Crystal & Symmetry & System & Theory & Remark & ¹⁷⁷Hf Fermi contact hyperfine interaction [MHz] & Dipolar ¹⁷⁷Hf hyperfine coupling constant T (A∥ = a_iso + 2T) [MHz] \\
\hline
monoclinic HfO2 & P2_1/c, no. 14 & pair made of an yttrium substitutional on hafnium and lithium in an interstitial position, charge -1, spin 1/2, about C1 symmetry, nucleus: Hf with 7 O at 2.08 to 2.26 Å, 3.21 Å from the atom with the most spin & DD-PBE0 on HSE06 geometries & hardly checked against measurements for such a metal; this charge is never the stable one; the orbital term is left out, and may be large; the isotropic part lacks core polarization & -14.9 & 5.77 \\